Simulation summary

Compound & Symmetry & Functional & Remark & Energy of mixing from ZrOTe and ZrOS in the P4/nmm structure [meV/atom] \\
\hline
Zr4O4TeS3 & I4mm & HSE06+D3 & doubtful: the cell and its end members may not have kept one structure & 69.11 \\
Zr2O2TeS & Imma & HSE06+D3 & doubtful: the cell and its end members may not have kept one structure & 48.80 \\